Simulation summary

Formula  Symmetry  Functional  Computed bandgap [eV]  observed
pašavaite (Pd₃Pb₂Te₂)  -  HSE06  0.0  -
SrIn2I8  C2  r²SCAN+rVV10  2.4  -
Al₂Si₂O₇  C2/c  r2SCAN  6.1  -
Tl₂Ge₂Se₅  C2/c  GW (G0W0 from HSE06)  2.7  Tl2Ge2Se5 (monoclinic): band gap = 2.0 eV